First-principles data

single N-for-O substitution in amorphous-phase InGaZnO4, nearest neighbors of the original O atom: Ga (1.85 Å), Zn (2.05 Å), In (2.16 Å), In (2.55 Å), EF = EC, vs. ½N2 and ½O2 by HSE06 (remark: a learned potential made the glass; not checked against measurements, and a related check on crystals missed; a single hole may be bound too weakly; one site in one model) => formation energy (charge 0) 4.64 eV
amorphous SiO2 with 4.1 OH per nm², B atom (bonded to 3 Cl, and to O of the surface) of intact adsorbed BCl3, coverage 0.69 per nm² by PBEsol ΔSCF on r2SCAN+rVV10 geometries (remark: its lab check passed, but had no case like this; one small patch, and a learned potential made the glass; the surface is metastable, as it has a lower form) => core-level B 1s binding energy (from the vacuum level of the adsorbate-free surface, calibrated to one measured line) 199.12 eV